According to LAK on r²SCAN geometries, an O atom (bonded to 3 In and 1 Zn; 3.74 Å from the defect) at interstitial H (charge -1; as H on metal; nearest metals In at 1.8 Å, Zn at 2.0 Å, Ga at 2.9 Å, Ga at 3.0 Å and Ga at 3.2 Å) in glassy InGaZnO4 (remark: such values missed their lab check; a learned potential made the glass; usually not the lowest form at this charge; includes a lasting rearrangement of the glass) has a NQCC C_Q for ¹⁷O of -2.30 MHz.